DFT results

Ge3C in P-3m1, #164 was studied in PBEsol, where its electronic density of states near the Fermi level (within about 0.2 eV) equals 0.207 states/eV per atom, its VRH shear modulus G equals 48.93 GPa, its aggregate Young's modulus Y (VRH) equals 124.9 GPa, its C11 equals 140.0 GPa, its C12 equals 61.48 GPa and its C13 equals 55.26 GPa.